{"formula": "Li adatom on free-standing monolayer 2H-WSe2", "xc": "r2SCAN+rVV10", "remark": "depends on the cell's size; a carrier spreads over the cell; not checked against measurements", "binding energy of the free neutral atom to the sheet (positive if bound) [eV]": 1.30}